formula  symmetry  theory  result
ScSbSe  P4/nmm  r2SCAN meta-GGA  nearest neighbours (Sc–Se) 2.72 Å; nearest neighbours (Sb–Sb) 2.96 Å
Ca₅ScAg₆  #65  r2SCAN meta-GGA  nearest neighbours (Sc–Ag) 2.96 Å; nearest neighbours (Ca–Ag) 3.07 Å
MgSnVCl6  P-31c  r2SCAN+U  nearest neighbours (Mg–Cl) 2.50 Å; nearest neighbours (V–Cl) 2.50 Å; nearest neighbours (Sn–Cl) 2.86 Å
SnH₆C₂OSF₂  #2  r2SCAN+rVV10  nearest neighbours (H–C) 1.09 Å; nearest neighbours (O–S) 1.54 Å; nearest neighbours (Sn–F) 2.04 Å
TlRhUSe3  Cmcm  r2SCAN+rVV10  nearest neighbours (Rh–Se) 2.44 Å; nearest neighbours (U–Se) 2.81 Å; nearest neighbours (Tl–Se) 3.22 Å
C2H2BrN3Zn  P21/c  r2SCAN+rVV10  nearest neighbours (C–H) 1.08 Å; nearest neighbours (C–N) 1.32 Å; nearest neighbours (Zn–N) 1.99 Å; nearest neighbours (Zn–Br) 2.35 Å
Ba₂AuGa₃Sn₄  #115  r2SCAN meta-GGA  nearest neighbours (Ga–Sn) 2.72 Å; nearest neighbours (Au–Sn) 2.83 Å; nearest neighbours (Ba–Au) 3.58 Å
La₂AlSiBr₂  #156  r2SCAN+rVV10  nearest neighbours (Al–Si) 2.45 Å; nearest neighbours (La–Br) 3.08 Å
MgAu₁₂In₃  #123  r2SCAN meta-GGA  nearest neighbours (Au–Au) 2.89 Å; nearest neighbours (Mg–Au) 2.89 Å; nearest neighbours (Au–In) 2.95 Å
Cs₃Zn₂PaO₆  #164  r2SCAN meta-GGA  nearest neighbours (Zn–O) 1.87 Å; nearest neighbours (Pa–O) 2.19 Å; nearest neighbours (Cs–O) 3.06 Å
CsPb₂IF₄  #123  r2SCAN meta-GGA  nearest neighbours (Pb–F) 2.38 Å; nearest neighbours (Cs–F) 3.00 Å; nearest neighbours (Pb–I) 3.69 Å
Sr₆MgIn₅  #71  r2SCAN meta-GGA  nearest neighbours (Sr–In) 3.47 Å; nearest neighbours (Sr–Mg) 3.56 Å